First-principles data

Pca2₁ Hf₀.₅Zr₀.₅O₂ with Ga on 6.25% and Ta on 6.25% of the cation sites, fully relaxed Hf₁₄Zr₁₄Ga₂Ta₂O₆₄ supercell, one special quasi-random structure by PBEsol (remark: not checked against measurements) → average ion-clamped dielectric constant ε_∞ 5.36
ZrO₂:Sc,Mo (6.25 and 3.12 cat%, respectively) in the monoclinic P21/c phase, fully relaxed Zr₂₉Sc₂MoO₆₄ supercell, one special quasi-random structure by PBEsol (remark: not checked against measurements) → average ion-clamped dielectric constant ε_∞ 5.43